DFT results

DD-PBE0 on HSE06 geometries run on o-HfO₂ in Pca2₁, #29, silicon-on-hafnium substitution neighboring a magnesium-on-hafnium substitution (Si_Hf–Mg_Hf), charge -3, spin 1/2, about C1 symmetry, nucleus: O with 3 Hf at 2.07 to 2.14 Å, 2.72 Å from the atom with the most spin (remark: the electron may be partly the host's own) finished: isotropic hyperfine interaction with the oxygen-17 nucleus = -39.4 MHz, electron–nuclear dipolar coupling constant T for ¹⁷O (A∥ = A_iso + 2T) = -3.88 MHz, nuclear quadrupole coupling constant of ¹⁷O = -1.41 MHz, net spin within the atom's Voronoi cell = 0.045 electrons
DFT-r2SCAN run on 4H-SiC in P6₃mc, #186, carbon interstitial neighboring a vanadium-on-silicon substitution, ground-state structure at each charge state q (remark: not checked against measurements) finished: relaxation volume at charge -1, Fermi level at the top of the valence band = 14.0 Å^3, relaxation volume in charge state -1 with the Fermi level at the conduction band minimum = 13.6 Å^3, biaxial strain coefficient of the formation energy ((001) plane, tensile strain positive) in charge state -1, Fermi energy at the valence-band maximum = -159 meV/%, strain coefficient of the formation energy for uniaxial stress along [100], tension positive, charge state q = -1, E_F = VBM = -64 meV/%
DD-PBE0 on HSE06 geometries run on HfZrO₄ in Pc, #7, yttrium-on-zirconium substitution (Y_Zr), polar orthorhombic phase, Hf and Zr in alternate (001) planes, charge 0, spin 1/2, about C1 symmetry, nucleus: Hf with 7 O at 2.09 to 2.24 Å, 2.11 Å from the atom with the most spin (remark: a lower, rearranged state exists) finished: net spin within the atom's Voronoi cell = -0.010 electrons
r2SCAN-D4//ωB97X-D3(BJ) run on gas-phase reaction HfCp2Cl2 + Si(NH2)4 → Hf(NH2)CpCl2 + Si(NH2)3(cyclo[CHCHCHCHCH]), second reactant: a molecular model of an amino group; surface modeled: silicon nitride (remark: not checked against measurements; another of the model's groups binds in the highest saddle, which may lie too low) finished: activation enthalpy at 298 K relative to the separated reactants on the singlet surface = 107.1 kJ mol⁻¹
DFT-r2SCAN run on corundum (Al₂O₃), fluorine-on-oxygen substitution neighboring a chlorine-on-oxygen substitution (F_O–Cl_O), ground-state structure at each charge state q (remark: the pair may not be bound; its two charges lie on unlike sites or axes; not checked against measurements) finished: transition level ε(2+/0) measured from the VBM = 6.03 eV, pressure coefficient of ε(+2/0) − E_V = 10 meV/GPa, pressure coefficient of the energy separation from the (+2/0) level up to the CBM = 40 meV/GPa
r2SCAN molecular dynamics run on WSe₂, W primary knock-on atom (PKA), 2H polytype, coordination 6 to Se, 150-atom box at 0 K, r2SCAN+rVV10-relaxed lattice, recoil direction about 3° from [1̄010], 38° away from a neighbour bond, impact parameter 1.6 Å relative to the W atom 2.9 Å ahead, single 42.8 eV recoil trajectory finished: primary knock-on atom (PKA) kinetic energy E_k at a simulation time of 9.85 fs = 37.44 eV, primary knock-on atom (PKA) kinetic energy E_k at a simulation time of 13.49 fs = 33.01 eV, primary knock-on atom (PKA) kinetic energy E_k at a simulation time of 19.48 fs = 24.42 eV, primary knock-on atom (PKA) kinetic energy E_k at a simulation time of 29.39 fs = 12.81 eV, primary knock-on atom (PKA) kinetic energy E_k at a simulation time of 41.64 fs = 5.81 eV, primary knock-on atom (PKA) kinetic energy E_k at a simulation time of 62.99 fs = 2.29 eV
DFT-r2SCAN run on Si self-diffusion along the Σ5 (001) twist grain boundary in diamond-cubic Si, charge 0 (remark: not checked against measurements) finished: v_Si migration energy, [310] direction = 1.89 eV, v_Si migration energy, [1̄30] direction = 1.89 eV, diffusion barrier of the Si self-interstitial along [310] = 1.00 eV, diffusion barrier of the Si self-interstitial along [1̄30] = 1.21 eV
r2SCAN+rVV10 run on perovskite BaTiO3 with 1 Zn for Ti and 2 Nb for Ti in 8 formula units, lowest arrangement found, stress-free, space group Cm (remark: not checked against measurements) finished: mean distance between barium and its coordinating neighbours = 2.852 angstrom, shortest bond distance involving barium = 2.737 angstrom, effective CN of Ba atoms = 11.9, largest Ba displacement magnitude u_max from ideal positions = 0.14 angstrom, mean distance between zinc and its coordinating neighbours = 2.120 angstrom, shortest bond distance involving zinc = 2.101 angstrom
harmonic transition-state theory on RPBE//rev-vdW-DF2 run on the reaction Ir(C2H4)2(Cp)* → Ir(C2H4)(Cp)* + C2H4* on Ir(211) precovered with 1.6 (Cp) per nm², 1.82 nm² cell (remark: an adsorbate's ring lies on the surface, and has nearly left its metal; may be too fast, as any rise to the separated fragments isn't counted; the reactant is unbound in this method, so this means little) finished: lg(k_fwd/s⁻¹) at 200 °C = 7.8, lg(k_fwd/s⁻¹) at 300 °C = 8.8, lg(k_fwd/s⁻¹) at 400 °C = 9.5
DFT-r2SCAN run on amorphous In-Zn oxide (In:Zn = 1:3), Zn atom (bonded to 4 O; 3.40 Å from the defect) at an O vacancy holding one H (charge -1; as H on metal; the missing O was bonded to 1 In and 3 Zn; nearest metals Zn at 1.5 Å, Zn at 1.9 Å, In at 2.2 Å, Zn at 2.7 Å and Zn at 2.9 Å) (remark: such values missed their lab check; a learned potential made the glass; it may ionize in a larger cell; metals trap two of the electrons, and in HSE06 such forms are almost never as stable as charge +1) finished: ⁶⁷Zn C_Q = -15.7 MHz, η (EFG) = 0.52
r2SCAN-D4/SMD//B3LYP-D4 run on aqueous H₂O₂/HF oxidation of the edge Si(OH)₂-Si bond on an H-terminated Si10 cage representing Si(100), 3 more explicit waters, c(etchant) = 1 mol/L, etchant preassembled, oxidation in multiple steps (remark: this method missed its lab check; the change with temperature is unreliable) finished: log₁₀(k_TST/s⁻¹) per bond (80 °C, [preassociated etchant] = 1 M) = 2.7
PBEsol ΔSCF on r2SCAN+rVV10 geometries run on pristine rhodium (111) substrate, C atom (bonded to H, 2 C and Ru; C-C 1.49 to 1.50 Å, C-Ru 2.16 Å) of intact adsorbed RuCp2, at a coverage of 1.01/nm² (remark: not checked against measurements; partly dissociated, with a bond stretched by over 18%; at best metastable, as a reacted form is lower) finished: vacuum-referenced C 1s binding-energy shift (work function of the adsorbate-free surface added) vs. C bonded to H, 2 C and Ru in gas-phase bis(cyclopentadienyl)ruthenium = -1.10 eV
HSE06 on r2SCAN geometries run on amorphous Ga-Zn mixed oxide with a molar Ga-to-Zn ratio of 5:1, Ga atom (bonded to 5 O; 3.01 Å from the defect) at an O vacancy holding two H (charge 0; as two H on metals; the missing O was bonded to 3 Ga; nearest metals Ga at 1.9 Å, Ga at 2.1 Å, Ga at 2.6 Å, Ga at 3.0 Å and Ga at 3.4 Å) (remark: such values missed their lab check; a learned potential made the glass) finished: ⁷¹Ga C_Q = 26.5 MHz
PBEsol ΔSCF on r2SCAN+rVV10 geometries run on pristine tantalum (110) substrate, C atom (bonded to O and 2 C, and to Ta of the surface; one of 2 alike) of intact adsorbed hexafluoroacetylacetone (enol), at a coverage of 0.81/nm² (remark: not checked against measurements) finished: core-level C 1s binding-energy shift (relative to C bonded to O and 2 C in gaseous Hhfac, a mean over 2 such atoms, after adding the adsorbate-free surface's work function) = -3.45 eV
rev-vdW-DF2 run on Ni/Si-terminated NiSi(010) with one Ni atom 3.3 Å below the surface replaced by Ir, crystal axes b, a, c in order of increasing length (remark: this method missed its lab check on pure metals) finished: incorporation energy of Ir in place of Ni with respect to crystalline Ir and ferromagnetic crystalline Ni = -0.28 eV, ΔE_seg (this site minus the equivalent site at 5.0 Å depth) = -0.01 eV
DFT-r2SCAN run on HfO₂ in the orthorhombic Pbcn structure with 6.25% Sr and 6.25% Mo substitution on the cation sublattice, zero external stress, random alloy modelled by one Hf₂₈Sr₂Mo₂O₆₄ SQS (remark: not checked against measurements) finished: smallest pseudocubic lattice constant = 4.945 angstrom, pseudocubic lattice parameter b_pc, with a_pc ≤ b_pc ≤ c_pc = 5.225 angstrom, largest of the three pseudocubic cell lengths = 5.737 angstrom